First-principles data

HSE06 on r2SCAN+rVV10 geometries gives Mg-doped zinc-blende ZnS (41.7% of cations replaced) (stress-free, Zn₂₈Mg₂₀S₄₈ SQS supercell, one configuration) (remark: this method missed its lab check) a calculated band gap (counting any defect levels) of 3.8 eV.
HSE06 on r2SCAN+rVV10 geometries gives ZrO₂:Sn (Pca2₁, Sn on 6.25% of cation sites) (Zr₃₀Sn₂O₆₄ SQS (one configuration), (111) film strained biaxially by 0%, collective polarization reversal, anions crossing the cation planes, Pbcm-mediated) a calculated band gap (at the transition state) of 5.3 eV.
DFT-LDA predicts that layered hexagonal (held flat) Al0.75Sc0.25N with Hf on 6.25% of the cation sites and compensating vacancies on 2.08% of the cation sites (clamped to the wurtzite phase's (0001) plane at -3% biaxial strain, one quasi-random Al32Sc12Hf3N48 cell) (remark: the same calculation in HSE06 missed its lab check) has a calculated band gap (counting any defect levels) of 1.6 eV.
HSE06 on r2SCAN+rVV10 geometries gives the polar Pca2₁ phase of HfO₂ with 3.12 cat.% Al and 3.12 cat.% V (unstressed, one Hf₃₀AlVO₆₄ SQS, +P to −P along the lowest unconstrained path located, 32 f.u. switched) a calculated band gap (at the transition state) of 3.8 eV.
HSE06 on r2SCAN+rVV10 geometries gives Ca and Si co-doped wurtzite GaN (16.7% and 16.7% of cation sites, respectively) (film orientation (0001), biaxial strain -2%, one Ga₃₂Ca₈Si₈N₄₈ SQS, switching path: uniform, via layered hexagonal) a calculated band gap (at the transition state) of 1.8 eV.
HSE06 on r2SCAN+rVV10 geometries predicts that tetragonal P42/nmc HfO₂ with Sc and V substituting 3.12% and 3.12% of the cations, respectively (stress-free, Hf₃₀ScVO₆₄ SQS supercell, one configuration) (remark: not checked against measurements) has a calculated band gap (counting any defect levels) of 4.0 eV.
optB86b-vdW gives a parallel GaSe-type AlSe/PtSe₂ heterobilayer (AlSe on top) in AbC/AbbA stacking (atomic planes listed from the bottom, A/B/C for anions, layers strained to share one in-plane unit cell) (remark: not checked against measurements) a calculated band gap of 1.2 eV.
DFT-LDA predicts that polar Pca2₁ Hf₀.₅Zr₀.₅O₂ with cation-site La and anion-site Cl fractions of 6.25% and 3.12% respectively (stress-free, Hf₁₅Zr₁₅La₂O₆₂Cl₂ SQS supercell, one configuration) (remark: not checked against measurements) has a calculated band gap (counting any defect levels) of 3.7 eV.